r²SCAN+SOC gives In substituting for Mg (site 1 of 3) in Mg5YAg6 (P2/m) (10% In) a DOS within ~0.4 eV of E<sub>F</sub> of 0.318 states/eV per atom.
PBEsol predicts that a Ca dopant on a Sc site in Sc<sub>2</sub>CdSe<sub>4</sub> (I4<sub>1</sub>/amd) (on 1 of 8 sublattice sites) has a ΔE<sub>sub</sub> of 1.18 eV.
BEEF-vdW predicts that a Cu dopant on an Ag site in Ba<sub>4</sub>MgAg<sub>2</sub> (P6<sub>3</sub>/mmc) (on 1 of 12 sublattice sites) has a DOS within ~0.4 eV of E<sub>F</sub> of 0.985 states/eV per atom.
r2SCAN gives a neutral O vacancy in Lu5Si3O (Fmmm) (36-atom cell) an average outward displacement of the defect's nearest neighbors of -0.020 Å and a maximum change in position of a host atom of 0.042 Å.
PBEsol gives a (10-10) slab of Sc<sub>3</sub>Zn<sub>4</sub>Si<sub>2</sub> (P-62m) (22.2 Å thick layer) an E<sub>surf</sub> of 1.71 J m-2.
PBEsol gives a (100) slab of FeCoPtNi (I-4m2) (7.3 Å thick layer) a vacuum work function of 4.93 eV.
mBEEF predicts that a (0001) slab of Ca<sub>2</sub>Pd<sub>6</sub>Si (R-3m) (10.1 Å thick layer) has a vacuum work function of 4.47 eV.
r2SCAN gives a neutral Ta-on-Rh antisite (next to 4 Rh, 4 Ta and 4 Ti) in Ti2TaRh3 (P4/mmm) (24-atom cell, from the pure elements) a ΔE<sub>f</sub> of 1.92 eV.
PET-OMat-S (machine-learned potential) predicts that Li<sub>2</sub>Ba<sub>2</sub>PSb (P-6m2) has a VRH shear modulus G of 23.76 GPa, a Young's modulus E in the Hill approximation of 57.59 GPa, a C11 of 67.91 GPa, a C12 of 17.33 GPa, a C13 of 20.41 GPa and a C33 of 49.96 GPa.
PBEsol predicts that a (010) slab of ScBi<sub>2</sub>AlO<sub>6</sub> (P2<sub>1</sub>/c) (5.6 Å thick layer) has an ionization potential of 5.39 eV.
N12 gives a (11-20) slab of KCdSbCl<sub>6</sub> (P312) (13.7 Å thick layer) an ionization potential of 6.65 eV.
PBEsol predicts that a thin (0001)-oriented layer of Mg<sub>3</sub>La (thickness ≈ 8 Å, Sc substituted for the outermost La) (remark: doubtful) has a DOS within ~0.2 eV of E<sub>F</sub> of 1.086 states/eV per atom.
optB88-vdW predicts that a B dopant on a C site (5-fold site) in Mg<sub>2</sub>C<sub>3</sub> (C2/m) (on 1 of 36 sublattice sites) (remark: doubtful: it includes the strain energy of another functional's geometry) has a ΔE<sub>sub</sub> of 1.10 eV.
PBEsol+DMFT gives CoTe (P4/nmm) a largest persistent d-electron local moment in the paramagnet of 0.245 μ_B, a largest instantaneous d-shell moment m<sub>inst</sub> of 1.446 μ_B and a m*/m<sub>band</sub> of 1.406.
PBEsol predicts that TlBi<sub>2</sub>Cl<sub>7</sub> (P-1) has an a of 7.018 Å, a lattice parameter b of 8.614 Å and a unit cell dimension c of 10.68 Å.
HSE03 predicts that the (110) surface of CoNiSi (Pnma) (5.9 Å film) (remark: doubtful: it includes the strain energy of another functional's geometry) has an E<sub>surf</sub> of 1.11 J m-2.
PBEsol predicts that Zn3CdTa2N6 (C2) has an orientationally averaged effective hole mass (harmonic average) of 1.234 mₑ, a VRH shear modulus G of 39.11 GPa, a Young's modulus E in the Hill approximation of 105.2 GPa, a max. Γ phonon freq. (computed cell) of 789.6 cm-1, a ν (Hill average) of 0.346 and a longitudinal wave velocity of the polycrystalline aggregate of 4.345 km s⁻¹.
r2SCAN gives Al substituting for Zn (site 1 of 2) in Zn2GeO4 (R-3) (1 in 12) a computed largest spacing between adjacent energy levels near the Fermi level of 2.655 eV and a computed electronic gap between occupied and empty levels of 0.000 eV. Experiment gives undoped Zn2GeO4 (R-3) a band gap of 4.68 eV.
PET-OMat-S (machine-learned potential) predicts that a Pd dopant on a Pt site (next to 5 Al and 7 Pt) in Pt<sub>5</sub>Al<sub>3</sub> (Pbam) (on 1 of 20 sublattice sites) has a ΔE<sub>sub</sub> of 0.01 eV.
PBEsol gives a Ca dopant on a Rb site (10-fold site) in Rb<sub>3</sub>As<sub>2</sub> (C2/c) (on 1 of 18 sublattice sites) a DOS within ~0.4 eV of E<sub>F</sub> of 0.725 states/eV per atom.
r2SCAN predicts that a W dopant on a Ge site in GeSe<sub>2</sub> (I-42d) (on 1 of 10 sublattice sites) has a computed electronic gap between occupied and empty levels of 0.713 eV.
r2SCAN predicts that the (10-11) surface of Y3Co2 (P-3m1) (9.8 Å film) has an E<sub>surf</sub> of 1.16 J m-2.
r2SCAN gives a (11-20) slab of CdZn<sub>4</sub>Se<sub>4</sub>Te (R3m) (8.2 Å thick layer) an ionization potential of 5.74 eV.
PBEsol gives a (100) film of Mg2Ru2Sn (about 10 Å thick (on the ordered crystal's own axes), with Zn for the outermost Mg) an average nearest-neighbor distance of 2.533 Å, a z<sub>max</sub> − z<sub>min</sub> of the atomic positions of 7.879 Å and a nearest-neighbour separation between a substitutional atom and the host film of 2.594 Å.